Simulation summary

[one-shot HSE06 on r²SCAN+rVV10 orbitals and geometries] (010) slab in vacuum with 10 cation layers cleaved from bulk θ-Al2O3 (space group C2/m), HF adsorbed on both surfaces at 3 per 64 Å² each, indexed to lattice parameters 11.8, 2.9 and 5.6 Å (remark: not checked against measurements; sensitive to the arrangement of H): ΔIP vs. bare film (bulk VBM reference, mean of both surfaces) = -0.22 eV
[r²SCAN+rVV10] vacuum-separated HfO2 (100) slab containing 6 cation planes and constructed from the non-centrosymmetric orthorhombic structure (space group Pca2_1), polar along c, each face carrying 2 HF per 25 Å² surface cell (remark: not checked against measurements; the bare film is only metastable; sensitive to the arrangement of H): ΔIP vs. bare film (bulk VBM reference, mean of both surfaces) = -0.45 eV
[r²SCAN+rVV10] substrate-free ZrO2 film 8 cation layers thick, cut parallel to the (011) plane of the non-polar Pbcn crystal, H2O adsorbed on both surfaces at 2 per 38 Å² each, indexed to lattice parameters 5.0, 5.6 and 5.2 Å (remark: not checked against measurements; the Pbcn crystal isn't quite a minimum; the bare film is only metastable; it may have no barrier to the lower form; sensitive to the arrangement of H; only metastable): ΔIP vs. bare film (bulk VBM reference, mean of both surfaces) = 0.84 eV
[r²SCAN+rVV10] unsupported (001) nanosheet comprising 6 cationic layers of antipolar Pbca-Hf0.5Zr0.5O2, indices based on a 10.0 × 5.2 × 5.1 Å unit cell, layered Hf/Zr ordering, 2 adsorbed HF per face, 53 Å² surface cell (remark: not checked against measurements; the bare film is only metastable; sensitive to the arrangement of H): ΔIP vs. bare film (bulk VBM reference, mean of both surfaces) = -0.03 eV
[one-shot HSE06 on r²SCAN+rVV10 orbitals and geometries] a free-standing (110) film of 10 cation layers cut from zinc blende (F-43m) ZnO, indexed on a 4.5 × 4.5 × 4.5 Å cell, 2×2 cell, with 3 H2O taken up on each face per 58 Å² cell (remark: not checked against measurements; sensitive to the arrangement of H): ΔIP vs. bare film (bulk VBM reference, mean of both surfaces) = -1.39 eV
[one-shot HSE06 on r²SCAN+rVV10 orbitals and geometries] free-standing rutile (P42/mnm) GeO2(101) slab with 6 cation layers, (2×1) cell, 2 HF(ads)/46 Å² on each side (remark: not checked against measurements; sensitive to the arrangement of H): ΔIP vs. bare film (bulk VBM reference, mean of both surfaces) = 0.39 eV